Computed values

ScCuSe2, (110) thin film, ca. 11 Å thick, in the ordered crystal's own setting
functional: hybrid DFT (HSE06)
E_vac − E_VBM: 5.70 eV